In the lab, GaAs (zinc-blende, F-43m) shows a surface energy of 0.86 J/m² ((110) face). r2SCAN gives the (10-13) surface of wurtzite GaAs (space group P63mc) a surface formation energy of 0.8 J m-2.
r2SCAN gives Li3V2Sb4 (space group P63/mmc) a compression modulus of 59 GPa.